Task: estimate the ωB97X-D3(BJ) result for gaseous Pt(OH)(Me-amd)⁺ (doublet, cation of: (N,N'-dimethylacetamidinato)(hydroxo)platinum).
Answer: Hirshfeld charge on the Pt atom 0.48 e, Hirshfeld charge on the hydroxo ligand -0.16 e, Hirshfeld charge on the N,N'-dimethylacetamidinato ligand 0.68 e, Hirshfeld spin population on the Pt atom 0.27, Hirshfeld spin population on the hydroxo ligand -0.01 and Hirshfeld spin population on the N,N'-dimethylacetamidinato ligand 0.74

Q: What does ωB97X-D3(BJ) give for gaseous Pt(CO)3(SMe2) (name: tricarbonyl(dimethyl sulfide)platinum)?
A: The Hirshfeld charge on the Pt atom is 0.09 e, the least positive Hirshfeld charge on one carbonyl ligand is -0.09 e, the most positive Hirshfeld charge on one carbonyl ligand is -0.07 e and the Hirshfeld charge on the dimethyl sulfide ligand is 0.16 e.

Task: estimate the ωB97X-D3(BJ) result for gaseous Pt(NH2)(acac)⁻ (doublet, anion of: (acetylacetonato)(amido)platinum).
Answer: Hirshfeld charge on the Pt atom -0.02 e, Hirshfeld charge on the amido ligand -0.37 e, Hirshfeld charge on the acetylacetonato ligand -0.61 e, Hirshfeld spin population on the Pt atom 0.78, Hirshfeld spin population on the amido ligand 0.13 and Hirshfeld spin population on the acetylacetonato ligand 0.09